Computed values

We ran r²SCAN on Li2H4O2BrCl (P21/m) (remark: doubtful: it includes the strain energy of another functional's geometry) and found that its alloy formation enthalpy from the Cmcm parent compounds LiH2OCl and LiH2OBr is 3.389 meV per atom.
When a (010)-oriented surface of GaIn2AsSb2 (Imm2, #44) (6.6 Å film) is calculated with MACE-MPA-0 (machine-learned potential), the surface energy is 0.4 J/m².
When Al2Mo3Ta3C4 (P3m1, #156) is calculated with PBEsol, the lattice parameter along the a axis is 3.052 angstrom and the c is 18.73 angstrom.
When In2GaAlSb4 (Pmm2) is calculated with PBEsol, the shear modulus (VRH average) is 23.45 GPa, the Hill-averaged Young's modulus is 59.82 GPa, the Hill-averaged Poisson ratio is 0.276, the HV (empirical estimate) is 3.541 GPa, the polycrystalline longitudinal elastic wave velocity vl is 3.768 km s⁻¹ and the polycrystalline transverse sound velocity is 2.097 km s⁻¹.
When the (11-20) surface of GaAlNP (P3m1) (8.7 Å film) is calculated with r²SCAN, the mean nearest-neighbour distance is 1.995 angstrom, the geometric slab thickness excluding atomic radii is 8.014 angstrom and the shortest interatomic distance d_min is 1.795 angstrom.
When a (010)-oriented surface of Al2GeSiO7 (Cm, #8) (7.8 Å film) is calculated with r²SCAN, the calculated minimum direct band gap is 3.641 eV.
We ran PBEsol+D3(BJ) on the (001) surface of CdSe (Fm-3m) (17.2 Å film) and found that its calculated band gap is 0.0 eV. Experimentally, bulk CdSe (wurtzite, P63mc) has a band gap of 1.75 eV (298 K).
When a Sb dopant on a S site (Sb_{S}) (site 4 of 6) in MoTiPdS6 (Cm, #8) (1 in 18) is calculated with r2SCAN+D3(BJ), the substitution energy E_sub is 0.9 eV.
We ran PBEsol on a (110)-oriented surface of rock-salt ScN (9.5 Å film) and found that its mean nearest-neighbour distance is 2.108 angstrom, its geometric slab thickness excluding atomic radii is 7.667 angstrom and its shortest interatomic distance d_min is 2.084 angstrom.
We ran WC on a slab cut parallel to the (010) plane of ZrSi (about 8 Å thick, with C for the outermost Si) and found that its DOS within ~0.2 eV of EF is 0.381 states/eV per atom.
We ran HSE06@PBE on a neutral Ge-on-Si antisite (Ge_{Si}) (site 1 of 2) in ordered Ge0.25Si0.75O2 (Cmmm, #65) (24-atom cell) and found that its calculated widest band gap in the vicinity of the Fermi level is 5.954 eV and its calculated energy gap between occupied and unoccupied states is 5.954 eV.
We ran PBE on a (110)-oriented surface of CsCl-type CuY (9.8 Å film) and found that its DOS within ~0.2 eV of EF is 0.854 states/eV per atom.
When a Ga dopant on an Al site (Ga_{Al}) in AlRu2Nb (P4/mmm, #123) (25% Ga) is calculated with PBE, the DOS within ~0.4 eV of EF is 0.310 states/eV per atom.
When an As dopant on a S site (As_{S}) (site 4 of 9) in Zr2Hf3S9Se (Cm, #8) (1 in 18) is calculated with rVV10, the substitution energy E_sub is 2.7 eV.
When the (11-20) surface of InGaNAs (P3m1) (3.7 Å film) is calculated with PBEsol, the E_vac − E_CBM is 3.6 eV.
We ran PBE on a neutral P-on-As antisite (P_{As}) in Ga4P2AsSb (R3m, #160) (32-atom cell, from the pure elements) (remark: doubtful) and found that its ΔEf is -0.1 eV.